DFT results

ScAl<sub>7</sub>N<sub>8</sub> (Cm), Co interstitial defect (Co<sub>i</sub>), alloy with an ordered atomic arrangement
functional: DD-RSH-CAM
distance from the Co atom to its nearest neighbour, N (charge +3): 1.92 Å
distance from the Co atom to its nearest neighbour, N (charge +2): 1.99 Å
distance from the Co atom to its nearest neighbour, N (charge +1): 2.05 Å
distance from the Co atom to its nearest neighbour, N (charge 0): 1.90 Å
distance from the Co atom to its nearest neighbour, N (charge -1): 1.94 Å

YAl<sub>3</sub>N<sub>4</sub> (Cm), Co dopant on an Y site (CoY), alloy with an ordered atomic arrangement
functional: hybrid DFT (HSE06)
distance from the Co atom to its nearest neighbour, N (charge +3): 1.82 Å
displacement of the Co atom from the lattice site (charge +3): 0.45 Å
distance from the Co atom to its nearest neighbour, N (charge +1): 1.83 Å
displacement of the Co atom from the lattice site (charge +1): 0.04 Å
distance from the Co atom to its nearest neighbour, N (charge 0): 1.90 Å
displacement of the Co atom from the lattice site (charge 0): 0.03 Å

GaAl<sub>7</sub>N<sub>8</sub> (Cm), Co dopant on a Ga site (CoGa), alloy with an ordered atomic arrangement
functional: DFT (r2SCAN)
remark: this charge state isn't settled
distance from the Co atom to its nearest neighbour, N (charge +1): 1.90 Å
displacement of the Co atom from the lattice site (charge +1): 0.01 Å

InAl<sub>7</sub>N<sub>8</sub> (Cm), Co dopant on an In site (CoIn), alloy with an ordered atomic arrangement
functional: DD-RSH-CAM
distance from the Co atom to its nearest neighbour, N (charge -1): 2.02 Å
displacement of the Co atom from the lattice site (charge -1): 0.01 Å

h-boron nitride, Co dopant on a B site (CoB)
functional: DD-RSH-CAM
distance from the Co atom to its nearest neighbour, N (charge -2): 1.92 Å
displacement of the Co atom from the lattice site (charge -2): 1.10 Å